Q: What does r²SCAN shifted to the HSE06 gap give for K₆HgF₈ (#148)?
A: The onset of direct absorption at 1 per μm is 5.69 eV, the calculated onset above band gap is 0.33 eV, the onset of direct absorption at 10 per μm is 6.87 eV, the direct absorption at 589 nm is 0.00 per μm and the efficiency of an ideal solar cell 0.5 μm thick by direct absorption is 0.0 %.

Task: estimate the r²SCAN+rVV10 shifted to the HSE06 gap result for Li₂SnSe₃·7H₂O (#2).
Answer: onset of direct absorption at 1 per μm 3.16 eV, calculated onset above band gap 0.17 eV, onset of direct absorption at 10 per μm 3.35 eV, direct absorption at 589 nm 0.00 per μm and efficiency of an ideal solar cell 0.5 μm thick by direct absorption 3.1 %

Task: estimate the r²SCAN shifted to the HSE06 gap result for ordered Cs₀.₅Li₀.₅F (#15).
Answer: onset of direct absorption at 1 per μm 8.66 eV, calculated onset above band gap 0.10 eV, onset of direct absorption at 10 per μm 9.27 eV, direct absorption at 589 nm 0.00 per μm and efficiency of an ideal solar cell 0.5 μm thick by direct absorption 0.0 %

Task: estimate the r²SCAN shifted to the HSE06 gap result for SrCa₃N₂Br₂ (#6).
Answer: onset of direct absorption at 1 per μm 3.39 eV, calculated onset above band gap 0.07 eV, onset of direct absorption at 10 per μm 3.89 eV, direct absorption at 589 nm 0.00 per μm and efficiency of an ideal solar cell 0.5 μm thick by direct absorption 1.8 %